Computed values

With DD-RSH-CAM, we obtain for SiSe2 (silicon diselenide) (space group #122) (at a pressure of 6 GPa) a calculated band-gap energy of 2.67 eV. Experimentally, SiSe2 (phase not stated) at ambient pressure has a band gap of 2.4 eV.
Calculations on InGaSSe (space group P3m1) (+0.75% biaxial strain in the (0001) plane) with r2SCAN+D3(BJ) yield a strain along the (0001) plane normal of -0.511 %.
Calculations on BaSrF2 (space group R-3m) (+3% biaxial strain in the (0001) plane) with optB86b-vdW yield a mean atomic volume of 29.0 Å³ per atom.
Calculations on GeSi3 (space group R-3) with GFN1-xTB (tight binding) yield a mean atomic volume of 20.8 Å³ per atom.
Calculations on Ca2AuP (space group #225) with SOGGA11 yield a mean atomic volume of 23.9 Å³ per atom.
Calculations on MgTaVO2F8 (space group #8) with PET-OMat-S+D3(BJ) (machine-learned potential) yield a Voigt–Reuss–Hill shear modulus of 12.38 GPa, a VRH-averaged elastic modulus E of 32.18 GPa and a ν_H of 0.300.
With rVV10, we obtain for AlInGa2O6 (space group #8) a Voigt–Reuss–Hill shear modulus of 46.84 GPa, a VRH-averaged elastic modulus E of 117.6 GPa, a highest zone-center phonon frequency of the computed cell of 700.4 cm-1, a ΔH_mix relative to InGaO3 (Cmc21) and AlGaO3 (Cmc21) of 27.99 meV/atom and a ν_H of 0.255.
With DFT-PBEsol, we obtain for Au2Ag (space group #71) a polycrystalline transverse sound velocity of 1.396 km/s and a Debye temperature (elastic) of 183.7 K.
With DFT-r2SCAN, we obtain for ordered Mo1.5W1.5Pt (space group #5) a mean atomic volume of 15.6 Å³ per atom.
Calculations on Pb3ZnSTe2Se (space group #6) with DFT-HSE06 yield a lattice parameter a of 7.573 Å, a cell parameter along the b axis of 4.376 Å, a unit-cell edge length c of 7.747 Å, a density ρ of 6.955 g/cc, a mean NN distance of 2.706 Å and an interaxial angle β in the conventional cell of 101.6 °.
With HISS, we obtain for Y2ZnIn (space group #123) a bulk modulus of 64 GPa.
Calculations on Cs4TlCl5 (space group #79) with DFT (LDA) yield a stiffness matrix element C33 of 43.59 GPa, a stiffness matrix element C44 of 3.80 GPa, a ν_H of 0.320, an aggregate compressional wave velocity V_P of 2.735 km/s, a polycrystalline transverse sound velocity of 1.407 km/s and a Debye temperature (elastic) of 140.9 K.
Calculations on Sc3RhNi2 (space group #123) with DFT-HSE06 yield a mean density of states in a window of roughly ±0.2 eV centred on E_F of 0.437 states/eV per atom.
Calculations on BaMg2AgAl (space group #107) with DFT-HSE06 yield an enthalpy of formation of -0.17 eV atom⁻¹.
With DFT-PBEsol, we obtain for CsCaSbBr6 (space group #149) an effective mass of electrons of 1.10 m₀.
With DFT (LDA), we obtain for W2IrNi (space group #47) (using the W2IrPt cell parameters) a mean density of states in a window of roughly ±0.2 eV centred on E_F of 0.791 states/eV per atom and a mean magnitude of the group velocity on the Fermi surface of 3.512 10⁵ m/s.
With PBEsol+D3(BJ), we obtain for In2AlAs3 (space group #156) a mean atomic volume of 26.1 Å³ per atom.
Calculations on Mg2GeSe4 (space group #227) (at a pressure of 3 GPa) with DFT-PBEsol yield a mean atomic volume of 21.8 Å³ per atom.
With DFT-HSE06, we obtain for SrZn2F6 (space group #162) (+2% [1-100] uniaxial strain) a calculated smallest valence-to-conduction band gap at the same k-point of 7.312 eV.
Calculations on In5PAs2Sb2 (space group C2/m) with DFT-r2SCAN yield a mean density of states in a window of roughly ±0.2 eV centred on E_F of 0.470 states/eV per atom.
Calculations on Mg2GeO4 (space group Fd-3m) with MN15 yield a calculated band-gap energy of 7.44 eV. In experiments on Mg2GeO4 (spinel, Fd-3m), the optical gap is 5.1 eV (film, spectroscopic ellipsometry).
With DFT-r2SCAN, we obtain for Ag3SnF7 (space group #8) (remark: without LO-TO splitting) a highest optical phonon frequency at Γ of 529 cm-1.
Calculations on Cr2Fe3CoGa2C2 (space group #69) with SevenNet-0 (machine-learned potential) yield a Voigt–Reuss–Hill shear modulus of 60.40 GPa, a VRH-averaged elastic modulus E of 163.4 GPa, a highest zone-center phonon frequency of the computed cell of 619.1 cm-1, a ΔH_mix relative to CrCo2GaC (P4/mmm) and CrFe2GaC (P4/mmm) of -4.711 meV/atom, a ν_H of 0.353 and an aggregate compressional wave velocity V_P of 5.974 km/s.
With DFT-r2SCAN, we obtain for Na3VS2Se2 (space group #35) a lattice parameter a of 9.491 Å, a cell parameter along the b axis of 10.08 Å, a unit-cell edge length c of 6.926 Å, a density ρ of 1.714 g/cc and a mean NN distance of 2.423 Å.
Calculations on CaAg2Ge2 (space group #139) (+2% [110] uniaxial strain) with revTPSS yield a mean density of states in a window of roughly ±0.2 eV centred on E_F of 0.293 states/eV per atom.
Calculations on InGa3Te2S2 (space group #156) (under +3.38% shear between [1-100] and [11-20]) with PET-MAD-S 1.6+D3(BJ) (machine-learned potential) yield a ΔE vs. the undeformed cell of 2.401 meV/atom and a σ_shear of 0.890 GPa.
With MACE-MPA-0 (machine-learned potential), we obtain for TaAuCu (space group #187) a stiffness matrix element C44 of 40.30 GPa, a ν_H of 0.370, an aggregate compressional wave velocity V_P of 4.501 km/s, a polycrystalline transverse sound velocity of 2.045 km/s and a Debye temperature (elastic) of 274.4 K.
With DFT-r2SCAN, we obtain for PtAg5 (space group #187) a mean atomic volume of 16.8 Å³ per atom.
Calculations on Hf5Te (space group #12) with MACE-MPA-0 (machine-learned potential) (remark: doubtful: it relaxed to a cell whose proportions differ from the given one's by over 8%) yield a mean atomic volume of 22.2 Å³ per atom.
With DFT-r2SCAN, we obtain for ordered Pd2Si0.5Ge0.5 (space group #74) a mean atomic volume of 15.0 Å³ per atom.
With DFT-PBEsol, we obtain for La2ScAlO6 (space group #148) (remark: without LO-TO splitting) a highest optical phonon frequency at Γ of 719 cm-1.
With DFT-PBEsol, we obtain for RuCu5 (space group Cmmm) a mean density of states in a window of roughly ±0.2 eV centred on E_F of 0.832 states/eV per atom, a Voigt–Reuss–Hill shear modulus of 56.07 GPa, a VRH-averaged elastic modulus E of 153.1 GPa, a ν_H of 0.366, an aggregate compressional wave velocity V_P of 5.185 km/s and a polycrystalline transverse sound velocity of 2.386 km/s.